First-principles data

PBE gives a two-dimensional (2D) nanosheet of Hf4PtS8TeSe an ionisation energy of 5.10 eV. PBE predicts that a two-dimensional (2D) nanosheet of GaS has an ionisation energy of 6.05 eV. PBEsol gives a two-dimensional (2D) nanosheet of Bi2Se2Te an ionisation energy of 6.06 eV. PBEsol predicts that a two-dimensional (2D) nanosheet of ordered BiSbSe0.5Te2.5 (remark: doubtful) has an ionisation energy of 5.32 eV. HSE06 gives a two-dimensional (2D) nanosheet of As2SeS2 (+2% biaxial strain in its plane) an ionisation energy of 6.45 eV. HSEsol predicts that a two-dimensional (2D) nanosheet of NaSbSeTe (+1.2% uniaxial strain along a shortest lattice vector) has an ionisation energy of 4.97 eV. HSEsol gives a two-dimensional (2D) nanosheet of ZrSe2 an ionisation energy of 6.05 eV. PBE predicts that a two-dimensional (2D) nanosheet of Sn3SeS5 (remark: doubtful) has an ionisation energy of 6.50 eV. HSE06 predicts that a two-dimensional (2D) nanosheet of Sc2Te3 has an ionisation energy of 5.77 eV. rev-vdW-DF2 predicts that a two-dimensional (2D) nanosheet of SbOBr has an ionisation energy of 6.97 eV. r2SCAN gives a sheet of PtZrTiS6 an ionisation energy of 6.44 eV. HSE06 gives a two-dimensional (2D) nanosheet of ScInSe3 (remark: doubtful) an ionisation energy of 5.32 eV.